Crystal; Symmetry; Case; Theory; Result
In3NbO4; Imm2; -; DFT-PBEsol; static relative permittivity 24
Co2NiGe2; R3m; under an applied pressure of 12 GPa; DFT-r2SCAN; volumetric strain -5.771 %
AgCuHgPbTe4; I-4; -; DFT-PBEsol; lowest zone-centre optic mode frequency (negative when imaginary) 29.69 cm-1
Ti6Mo2CuNi3; I4mm; -; DFT-HSE06; calculated band gap 0.0 eV